Simulation summary

When NiTlSe in C2/m is calculated with PBEsol, the DOS within ~0.2 eV of EF is 0.316 states/eV per atom.

We ran HSE06 on Na4Cu2I5Cl in C2/m, #12 and found that its mean atomic volume is 29.5 Å³/atom.

When SrTiAs2O8 in C2/c, #15 (at the lattice parameters of SrTiP2O8) is calculated with HSE06, the calculated smallest direct gap is 4.467 eV.

We ran r2SCAN on B2 AgSc in Pm-3m (+1% biaxial strain in the (001) plane) and found that its DOS within ~0.2 eV of EF is 0.717 states/eV per atom, its average Fermi velocity is 5.187 10⁵ m/s, its E_strain is 0.981 meV atom⁻¹ and its average in-plane stress (σxx + σyy)/2 (tensile > 0) is 0.947 GPa.

When lanthanum yttriate (LaYO3) in R-3, #148 (at 3 gigapascals) is calculated with r2SCAN, the calculated band gap is 4.54 eV.

We ran r2SCAN on MnP-type ruthenium monophosphide (at 8 gigapascals) and found that its mean atomic volume is 13.0 Å³/atom.

When Zn2CdS3 in Cmc21, #36 is calculated with r2SCAN, the lattice constant a is 11.78 Å, the b-axis lattice constant is 6.804 Å, the cell length c is 6.401 Å, the ρ_calc is 4.395 g/cm³ and the average nearest-neighbour interatomic distance is 2.371 Å.

We ran PET-OMat-S (machine-learned potential) on CuAl3 in Pm-3m, #221 and found that its ΔHf is -0.03 eV/atom.

We ran PET-MAD-S 1.6 (machine-learned potential) on Ca2LaNbO6 in P21/c, #14 (+0.5% strain applied along the [001] axis) and found that its E_strain is 0.128 meV atom⁻¹ and its uniaxial normal stress (compression negative) is 0.597 GPa.

When orthorhombic MnCoSi in Pnma, #62 (+1% strain applied along the [010] axis) is calculated with PBEsol, the DOS within ~0.4 eV of EF is 0.719 states/eV per atom, the spin polarization near the Fermi level is -20.69 %, the largest local spin magnetic moment μ_spin is 2.751 μ_B, the E_strain is 0.588 meV atom⁻¹ and the uniaxial normal stress (compression negative) is 1.942 GPa. When unstrained MnCoSi (TiNiSi type, Pnma) is measured, the ordered moment is 3 μB (for Mn, approximate).

We ran PBEsol on In3Al2P5 in C2/m, #12 ((001) biaxial strain, ε = +2.4%) and found that its mean atomic volume is 19.1 Å³/atom.

When Ti4Mo in I4/m, #87 (+0.5% strain applied along the [100] axis) is calculated with r2SCAN, the cell length c is 3.205 Å, the ρ_calc is 5.670 g/cm³, the average nearest-neighbour interatomic distance is 2.660 Å, the smallest first-neighbour distance of molybdenum is 2.644 Å, the first-shell Mo bond distance (max.) is 2.685 Å and the avg. transverse strain εT is -0.244 %.

When CoNi4 in I4/mmm, #139 (at the lattice parameters of RhNi4) is calculated with TASK, the DOS within ~0.2 eV of EF is 1.300 states/eV per atom, the spin polarization near the Fermi level is -80.10 % and the largest local spin magnetic moment μ_spin is 2.041 μ_B.

When In2AgAu3Sn3 in P3m1, #156 is calculated with OFR2, the mean atomic volume is 23.1 Å³/atom.

When CuBGe4N4 in P-43m, #215 is calculated with SCAN, the calculated smallest direct gap is 1.316 eV.

When diindium selenide (In2Se) in C2/m, #12 ((100) biaxial strain, ε = +1.2%) is calculated with PBEsol, the lattice constant a is 11.84 Å, the b-axis lattice constant is 4.400 Å, the cell length c is 8.056 Å, the ρ_calc is 6.452 g/cm³, the average nearest-neighbour interatomic distance is 2.813 Å and the smallest first-neighbour distance of selenium is 2.771 Å. Measurements on unstrained In2Se (phase not stated) find a density of 6.17 g/cm³.

When Hg4SSe3 in P3m1, #156 is calculated with Stillinger-Weber (force field), the incompressibility is 55 GPa.

When Pd3Ni3Ge2Si2 in Cm is calculated with PBEsol, the ΔHf is -0.41 eV/atom.

We ran LDA on Ta2SnS4Te2 in P3m1 and found that its DOS within ~0.2 eV of EF is 0.675 states/eV per atom.

When Rb2AgCoCl6 in P-3m1, #164 is calculated with LDA, the C13 is 5.49 GPa, the C33 is 34.23 GPa, the C44 is 3.80 GPa and the polycrystalline Poisson's ratio ν (Hill average) is 0.300.

When BaSrCdLaTe4 in Imma, #74 (Imma-type order, 100% pairs of dissimilar atoms) is calculated with SG4 (remark: doubtful: it includes the strain energy of another functional's geometry), the ΔHf is -1.22 eV/atom.

We ran r2SCAN+D3(BJ) on C3H3N7S3 in P-1, #2 and found that its mean atomic volume is 13.5 Å³/atom.

When carbon disulphide (CS2) in P42/mnm, #136 (at 6 gigapascals) is calculated with GW (G0W0 from r2SCAN), the calculated smallest direct gap is 3.956 eV.

We ran PET-MAD-S 1.6 (machine-learned potential) on Hf2RuPdBi2 in I-42d, #122 and found that its C44 is 40.09 GPa, its polycrystalline Poisson's ratio ν (Hill average) is 0.355, its longitudinal wave velocity of the polycrystalline aggregate is 3.815 km/s, its S-wave velocity of the polycrystalline material is 1.811 km/s and its Debye temperature (elastic) is 217.0 K.